Compound, Space group, Case, Functional, Result
monoclinic iron vanadium telluride FeVTe2, P21/c, -, DFT-r2SCAN, volume 25.1 Å³ per atom
SrNi4O8, R-3m, -, r2SCAN+U, bulk modulus 102 GPa
Y2GaP, Cmcm, -, DFT-r2SCAN, surface energy of the lowest termination of the easiest face 0.88 J/m²
monoclinic intermetallic Li6Ba2Mg, C2/m, (110) surface plane, r2SCAN+rVV10, surface energy 0.48 J/m²
orthorhombic iron cobalt silicide Fe3Co3Si2, Pmmm, -, DFT-r2SCAN, volume 10.9 Å³ per atom
orthorhombic zirconium aluminum nitride Zr4AlN2, Cmcm, (001) surface plane, r2SCAN+rVV10, surface energy 2.18 J/m²
Li3SbS4, Pmn21, -, HSE06+D3, computed band gap 3.39 eV
trigonal strontium aluminum silicide SrAl2Si2, P-3m1, (20-21) surface plane, DFT-r2SCAN, work function 3.09 eV